Calculated properties

[DFT-r2SCAN] RbPdAuCl4 (P-1): density = 4.47 g/cm³, decomposition energy (negative if stable) = 28 meV/atom, cohesive energy = 2.96 eV atom⁻¹